Within PBEsol ΔSCF on r²SCAN+rVV10 geometries, a surface Zn atom (bonded to 3 O, and to N of the adsorbate; 0.1 Å below the adsorbate-free surface's top heavy atom; one of 2 alike) beside the adsorbed product of the step Sn(NMe2)4 → Sn(NMe2)3* + NMe2* on bare wurtzite ZnO(10-10) surface (coverage 0.75 per nm²) (remark: its lab check passed, but had no case like this; its calibration, in a metal, may not carry over; the product may have lower forms) is found to have a core-level Zn 2p3/2 binding energy (from the vacuum level of the adsorbate-free surface, calibrated to one measured line) of 1026.54 eV.
Within ωB97M-V/SMD//B3LYP-D4 with 12 explicit outer waters, the reaction [Sn(C2H4NO2)(OH)3(H2O)] + C2H5NO2 ⇌ [Sn(C2H4NO2)2(OH)2] + 2 H2O in aqueous solution (ligand, in any protonation state: glycinate) (remark: not checked against measurements, and ωB97M-V/SMD's mean absolute error on binding constants is 2.5 log units) is found to have a log10 of the equilibrium constant at 25 °C of 0.0 and a standard Gibbs energy of reaction at 25 °C of 0.0 kJ/mol.
the gas-phase protolysis In(CH3O)(CH3)2 + CH3OH → In(CH3O)2(CH3) + CH4 was studied in r²SCAN-D4//ωB97X-D3(BJ), where its reaction enthalpy at 298 K equals -51.9 kJ/mol.
Within LAK ΔSCF on r²SCAN geometries, an O atom (neighbours Ga at 1.81 Å (which has 4 O), Zn at 1.91 Å (4 O), Zn at 1.93 Å (4 O); 3.2 Å from the defect) at an O vacancy holding one H (charge +1; as H on metal; the missing O was bonded to 2 Ga and 1 Zn; nearest metals Ga at 1.8 Å, Ga at 1.9 Å, Zn at 2.6 Å, Zn at 2.9 Å and Ga at 3.3 Å) in amorphous Ga-Zn oxide (Ga:Zn = 1:1) (remark: not checked against measurements; a learned potential made the glass; without the cell's charged background, about 0.2 eV higher per unit of positive charge) is found to have a core-level O 1s binding-energy shift (relative to its element's mean in the defect-free film) of -0.33 eV.
The reaction Ga* + 3 F* + 3 HBr(g) → GaBr3(g) + 3 HF(g) at the added Ga atom (originally bonded to 6 F) on GaF3(01-12) plus one GaF3 unit (2.01 nm² cell) was studied in RPBE//r²SCAN+rVV10 (remark: r2SCAN+rVV10 missed its lab check on which materials etch), where its overall reaction energy per atom removed equals -0.56 eV.
Within hybrid DFT (HSE06), S on N's site next to S on N's site in wurtzite AlN [P63mc] (charge -1, spin 1/2, about Cs symmetry, nucleus: Al with 4 N at 1.88 to 1.91 Å, 3.27 Å from the atom with the most spin) (remark: the isotropic part lacks core polarization) is found to have a principal ²⁷Al hyperfine value (smallest in size) of 34.9 MHz, a principal ²⁷Al hyperfine value (middle in size) of 35.0 MHz and a principal ²⁷Al hyperfine value (largest in size) of 39.3 MHz.
A nearest-neighbor N_{O}–N_{O} pair in rutile GeO2 [P42/mnm] (charge +2, C1 symmetry, atom: one of the defect's two N, with 1 N and 2 Ge as neighbours) was studied in DFT (r2SCAN), where its single-atom (Einstein) wavenumber (stiffest axis, with all other atoms held) equals 1213 cm-1, its single-atom (Einstein) wavenumber (middle axis, with all other atoms held) equals 706 cm-1 and its single-atom (Einstein) wavenumber (softest axis, with all other atoms held) equals 469 cm-1.
rs-AlN with 8.33 cation% Sr and 8.33 cation% Sn (stress-free, one quasi-random Al40Sr4Sn4N48 cell) was studied in r²SCAN+rVV10, where its mean Bader charge of Al equals 2.52 e, its mean Bader charge of Sn equals 2.20 e, its mean Bader charge of Sr equals 1.38 e and its mean Bader charge of N equals -2.40 e.
Within HISS, a nearest-neighbor N_{O}–Va_{Ga} pair in β-Ga2O3 [C2/m] (on the Ga site with 4 O neighbours at a mean 1.84 Å and the O site with 3 Ga neighbours at a mean 1.87 Å, net spin 0 μB at charge +2 and 1 μB at charge +1) (remark: one charge is never the lowest (negative U); the same atoms are lower as another defect; it has rearranged away from the named sites; the host also self-traps holes; such barriers missed their lab check, and real ones can be far lower) is found to have a classical capture barrier from the configuration-coordinate curves (hole capture at charge +1) of 0.31 eV and a Marcus capture barrier (hole capture at charge +1) of 0.28 eV.
The reaction Si2Cl6(g) → SiCl3* + SiCl3* (dissociative adsorption; SiCl3 goes to the Si rest atom and SiCl3 to the Si adatom) at an adatom and the nearest rest atom (bare Si and bare Si) on 2×2 adatom structure of clean Si(111) (1.54 nm² cell) was studied in HSE06-D3(BJ)//r²SCAN+rVV10 (remark: not checked against measurements), where its reaction energy (from the separated reactants to the product) equals -2.99 eV.
Within r²SCAN+rVV10, the band of the antisymmetric N-H stretch of NH2 bonded to Si (the lower in wavenumber of 2 such; one mode per cell) at the reacting site before the step N-H* + Hf(NMe2)4 → N-Hf(NMe2)3* + HNMe2 on a-Si3N4 with 4.3 NH2 sites/nm² and 4.3 NH sites/nm² (1.2 nm² cell) (remark: one small patch, and a learned potential made the glass) is found to have a mean length of the stretching bonds of 1.014 Å and a Cartesian force constant between the bond's two atoms (along the bond) of 41.2 eV/Å².
A nearest-neighbor Al_{Sn}–Al_{Sn} pair in tetragonal rutile SnO2 (charge -1, spin 1/2, about Cs symmetry, nucleus: O with 1 Al at 1.97 Å and 2 Sn at 2.07 to 2.08 Å, 2.79 Å from the atom with the most spin, mean of 2 alike) was studied in hybrid DFT (HSE06), where its net p spin on the atom (in its PAW sphere) equals 0.019 electrons.
The band of the symmetric C-H stretch of CH3 bonded to Si (2 modes per cell) at the reacting site after the step O-H* + O-SiMe2(NMe2)* → (O)2SiMe2* + HNMe2 (earlier: SiMe2(NMe2)2 binds at O-H and loses NMe2 as HNMe2) on hydroxylated α-Al2O3(0001) slab bearing 15.3 bridging OH per square nanometer of surface (1.4 nm² cell) was studied in DFT-PBEsol (remark: such values missed their lab check in r2SCAN+rVV10; the product may have lower forms), where its harmonic wavenumber (intensity-weighted mean) equals 2950 cm-1.
A nearest-neighbor Zn_{Ga}–H_{i} pair in CuAu-type InGaAs2 (In and Ga in alternate (001) planes (the real alloy is mostly random), charge 0) was studied in DFT (r2SCAN), where its Bader charge of In (mean over 2 atoms 4.5 Å from the defect's centre) equals 0.70 e, its Bader charge of As (mean over 2 atoms 4.6 Å from the defect's centre) equals -0.69 e, its Bader charge of Ga (one atom 4.6 Å from the defect's centre) equals 0.68 e and its Bader charge of As (one atom 4.9 Å from the defect's centre) equals -0.69 e.
Within DFT-PBEsol, the band of the umbrella of CH3 bonded to Si (3 modes per cell) at the reacting site after the step SiMe3(NMe2) → SiMe3* + NMe2* on W(110), with half a layer of O in threefold hollows (2×1) (1.1 nm² cell) (remark: such values missed their lab check in r2SCAN+rVV10; the product may have lower forms) is found to have a harmonic wavenumber (intensity-weighted mean) of 1214 cm-1.
Within PBEsol ΔSCF on r²SCAN+rVV10 geometries, a C atom (in a molecule with no bond to the surface; bonded to 3 H and Si; one of 6 alike) of intact adsorbed SiMe3(NHSiMe3) on a-HfO2 with OH coverage of 6.7 nm⁻² (coverage 0.84 per nm²) (remark: not checked against measurements; one small patch, and a learned potential made the glass) is found to have a core-level C 1s binding-energy shift (relative to C bonded to 3 H and Si in gaseous SiMe3(NHSiMe3)) of -0.91 eV.
The reaction WF5* → WF4* + F* (further dissociation; following WF6 → WF5* + F*; the grafted W is bonded to one Pt of the surface) on adsorbate-free Pt(111) (1.07 nm² cell) was studied in RPBE//r²SCAN+rVV10 (remark: not checked against measurements; its electronic state is in doubt), where its reaction energy equals 0.99 eV.
A C atom (bonded to O and Co; one of 2 alike) of intact adsorbed CoCp(CO)2 on clean (101)-oriented anatase-type TiO2 surface (coverage 0.86 per nm²) was studied in r²SCAN on r²SCAN+rVV10 geometries (remark: less sure, as electrons probably drifted into a level that the hole pulls down), where its Bader charge of C (with the core hole, counting its charge) equals 0.42 e and its adsorbate's gain of Bader electrons with the core hole (which overstates the charge transfer) equals 0.08.
Zr migration by the vacancy mechanism in VN [P-6m2] (on V's site, paired with a vacancy of V) was studied in RPBE on r²SCAN geometries (remark: not checked against measurements; a structure wasn't relaxed in its final electronic state), where its solute-vacancy binding energy (positive if they attract) equals 0.93 eV.
the aqueous oxidation of the Si-H bond of Si-H on the dimer of a nine-atom cage cut from Si(100) and capped with H (a cluster model of silicon) by H2O2 with NH3 (3 further explicit waters, etchant at 1 mol/L, its parts already together, multistep oxidation) was studied in LC-ωPBE-D3(BJ)/SMD//B3LYP-D4 (remark: this method missed its lab check; the change with temperature is unreliable), where its log10 of the Eyring rate per bond in s⁻¹ (80 °C, 1 mol/L of preassociated etchant) equals -9.6.
OH on δ-Ni2Si(100) in the b < a < c setting, Ni-terminated, precovered with Si (15.3 nm⁻²) (1.05 nm² cell) was studied in optB88-vdW//rev-vdW-DF2 (remark: the same calculation in rev-vdW-DF2 missed its lab check on clean surfaces), where its formation energy (against H2O(g) and H2(g)) equals -1.19 eV and its change in adsorption energy from the clean surface (positive if weaker) equals -0.49 eV.
He_{i} diffusion in body-centered cubic Nb (path: the lowest for long-range travel) was studied in DFT-PBEsol (remark: an unconfirmed saddle), where its migration barrier equals 0.10 eV.
Within ωB97M-V/C-PCM//B3LYP-D4, Si-Ge bond breaking by OH⁻(aq) in SiGe modeled as a Si(GeH3)(OH)F-GeH3 cluster (3 further explicit waters, etchant at 1 mol/L, associative path) (remark: this method missed its lab check) is found to have a Gibbs energy of the product complex relative to the separated reactants (25 °C) of -125.9 kJ/mol.
Within r²SCAN on HSE06 geometries, a nearest-neighbor In_{Ga}–Va_{N} pair in wurtzite GaN (charge 0, spin 1/2, about Cs symmetry, nucleus: N with 4 Ga at 1.93 to 1.96 Å, 3.85 Å from the atom with the most spin, mean of 2 alike) (remark: in a test radical the isotropic part was over 25% off the all-electron value) is found to have an isotropic ¹⁴N hyperfine coupling a of 13.6 MHz and an axial ¹⁴N hyperfine coupling b (A∥ = a + 2b) of 1.00 MHz.
Within hybrid DFT (HSE06), Ga on Si's site next to P on Si's site in α-quartz SiO2 [P3221] (charge +1, spin 1/2, about C1 symmetry, nucleus: Ga with 4 O at 1.75 to 1.92 Å, part of the defect, 1.92 Å from the atom with the most spin) (remark: HSE06, which gave the structure, may spread the hole too far; the sign means little, as η is near 1) is found to have a quadrupole coupling eQVzz/h of ⁶⁹Ga of -46.1 MHz and a field-gradient asymmetry η of 0.93.
Within r²SCAN with a full core hole, an O atom (neighbours Ga at 1.93 Å (which has 4 O), In at 2.20 Å (5 O), In at 2.37 Å (5 O), In at 2.42 Å (6 O); 3.18 Å from the defect) at an O vacancy (charge 0; the missing O was bonded to 2 In and 2 Ga; nearest metals Ga at 1.7 Å, In at 2.3 Å, Ga at 2.4 Å, In at 2.5 Å and Ga at 3.5 Å) in indium gallium oxide (amorphous, 3 In per 1 Ga) (remark: such values missed their lab check; a learned potential made the glass; the structure isn't a minimum in HSE06; it may ionize in a larger cell) is found to have a shift of the onset of the O K-edge absorption (relative to the same atom without the defect) of 0.65 eV and a shift of the centroid of the O K-edge absorption (relative to the same atom without the defect) of -0.16 eV.
Hf–O bond cleavage by H3PO4 in the hafnium silicate cluster model Hf(OSiH3)2(OH)-OSiH3 in aqueous solution (3 further explicit waters, etchant at 1 mol/L, a path on which the metal first binds the new group) was studied in LC-ωPBE-D3(BJ)/SMD//B3LYP-D4 (remark: this method missed its lab check; includes the metal's uptake of water; the metal may hold too few waters; forms with a further bridge, which can be much lower, were left out), where its Gibbs energy of the reactant complex relative to the separated reactants (25 °C) equals -61.9 kJ/mol, its Gibbs energy of the first transition state relative to the separated reactants (Hf-O forms, 25 °C) equals -20.3 kJ/mol, its Gibbs energy of the first intermediate relative to the separated reactants (with the bond whole and a new group other than water on the metal, 25 °C) equals -88.3 kJ/mol, its Gibbs energy of the second transition state relative to the separated reactants (2 H transfers, 25 °C) equals -65.7 kJ/mol, its Gibbs energy of the second intermediate relative to the separated reactants (with the bond whole and a new group other than water on the metal, 25 °C) equals -71.0 kJ/mol and its Gibbs energy of the third transition state relative to the separated reactants (Hf-O breaks, 25 °C) equals -29.2 kJ/mol.
An O atom (bonded to 1 Ga and 2 Zn at 1.86 to 2.00 Å) in gallium zinc oxide (amorphous, 2 Ga per 1 Zn) (defect-free, quenched sample 7) was studied in DFT (r2SCAN) (remark: such values missed their lab check; a learned potential made the glass), where its quadrupole coupling C_Q of ¹⁷O equals -3.38 MHz and its field-gradient asymmetry η equals 0.87.
oxygen interstitial close to the amorphous HfO2/amorphous InGaZn4O7 interface (2.4 Å into the amorphous HfO2 from interface 1, bonded to 3 Hf + 1 O at charge +2, bonded to 4 Hf at charge -2) was studied in DFT (r2SCAN) (remark: one site in one model; the glass itself may hold the carrier; the defect moves or rebonds away from this site; the same calculation in HSE06 missed its lab check), where its transition level above valence band of amorphous InGaZn4O7 (+2/0) equals 0.23 eV.
Within LAK on r²SCAN geometries, an O atom (bonded to 4 In; 3.10 Å from the defect) at an O vacancy holding one H (charge +1; as H on metal; the missing O was bonded to 4 In; nearest metals In at 2.0 Å, In at 2.1 Å, In at 2.2 Å, In at 2.9 Å and In at 3.5 Å) in In2O3 with an amorphous structure (remark: such values missed their lab check; a learned potential made the glass) is found to have a quadrupole coupling C_Q of ¹⁷O of 2.88 MHz.
Within DFT (r2SCAN), an O atom (bonded to 3 In at 2.06 to 2.18 Å) in amorphous In-Zn oxide (In:Zn = 5:1) (defect-free, quenched sample 3) (remark: such values missed their lab check; a learned potential made the glass) is found to have a quadrupole coupling C_Q of ¹⁷O of 5.23 MHz and a field-gradient asymmetry η of 0.41.
Within rev-vdW-DF2, the Me-amd-covered Al-terminated NiAl(100) surface (1.49 nm² cell, Me-amd: N,N'-dimethylacetamidinate) is found to have a work function (2.7 per nm²) of 2.04 eV, a mean Bader charge per adsorbate (2.7 per nm²) of -1.03 e, a work function (3.3 per nm²) of 1.78 eV, a mean Bader charge per adsorbate (3.3 per nm²) of -1.04 e, a work function (4.0 per nm²) of 1.75 eV and a mean Bader charge per adsorbate (4.0 per nm²) of -1.04 e.